DFT results

AsPO4 (space group Cc, monoclinic) by DFT-r2SCAN -> net magnetic moment μ 0.0 μ_B/atom
BaHfN2 (space group P4/nmm, tetragonal) by DFT-PBE -> net magnetic moment μ 0.0 μ_B/atom
RhSi (space group Pnma, orthorhombic) by DFT-PBEsol -> net magnetic moment μ 0.0 μ_B/atom
NaHgSb (space group P6_3mc, hexagonal) by r2SCAN+rVV10 -> net magnetic moment μ 0.0 μ_B/atom
Ti4Cu3 (space group P6/mmm, hexagonal) by DFT-r2SCAN -> net magnetic moment μ 0.0 μ_B/atom
CaSnSb2Br4 (space group P21/m) by r2SCAN+rVV10 -> net magnetic moment μ 0.0 μ_B/atom
CaZn2AsP (space group P3m1, trigonal) by DFT-r2SCAN -> net magnetic moment μ 0.0 μ_B/atom
Li2PbMnF6 (space group R3, rhombohedral) by r2SCAN+U (remark: the magnetic order is undecided) -> net magnetic moment μ 0.0 μ_B/atom
Pb2GeBr6 (space group P-31m) by rev-vdW-DF2 -> net magnetic moment μ 0.0 μ_B/atom
Ba2DyMoO6 (space group Fm-3m) by DFT-r2SCAN (remark: 4f moments left out) -> net magnetic moment μ 0.1 μ_B/atom
Ga2ZrS4 (space group P3m1) by r2SCAN+rVV10 -> net magnetic moment μ 0.0 μ_B/atom
NiBe4Ge (space group F-43m, cubic) by DFT-r2SCAN -> net magnetic moment μ 0.0 μ_B/atom
delta-AuSn (space group P63/mmc) by DFT-r2SCAN -> net magnetic moment μ 0.0 μ_B/atom
BeIn2F4 (space group P2_1/m, monoclinic) by DFT-r2SCAN -> net magnetic moment μ 0.0 μ_B/atom
HfNbMo4 (space group F-43m) by DFT-r2SCAN -> net magnetic moment μ 0.0 μ_B/atom
CrSbO4 (space group I4_1md, tetragonal) by r2SCAN+U -> net magnetic moment μ 0.0 μ_B/atom
AgInTe2 (space group R-3m) by DFT-r2SCAN -> net magnetic moment μ 0.0 μ_B/atom
CaPd2H2 (space group P6/mmm, hexagonal) by DFT-r2SCAN -> net magnetic moment μ 0.0 μ_B/atom
CdAlSbTe (space group P3m1, trigonal) by DFT-r2SCAN -> net magnetic moment μ 0.0 μ_B/atom
BiSI (space group P3m1, trigonal) by r2SCAN+rVV10 -> net magnetic moment μ 0.0 μ_B/atom
RbScO2 (space group P6_3/mmc, hexagonal) by r2SCAN+rVV10 -> net magnetic moment μ 0.0 μ_B/atom
AcAgBi2 (space group P4/nmm, tetragonal) by DFT-r2SCAN -> net magnetic moment μ 0.0 μ_B/atom
Pt2CdZn (space group P4/mmm) by DFT-r2SCAN -> net magnetic moment μ 0.0 μ_B/atom
Sc3WC4 (space group I4/mmm, tetragonal) by DFT-r2SCAN -> net magnetic moment μ 0.0 μ_B/atom